| crystal | case | theory | remark | min. d(O–Ti), adsorbate O to surface Ti [Å] | min. d(N–Ti), adsorbate N to surface Ti [Å] | largest Δr(N–O) upon adsorption [Å] |
|---|---|---|---|---|---|---|
| NO/NH-terminated TiN(111), NH filling the next N layer | non-dissociative adsorption, θ = 1.08 nm⁻² | r2SCAN+rVV10 | an idealized termination; a bond of the surface opens | 1.93 | 1.91 | 0.184 |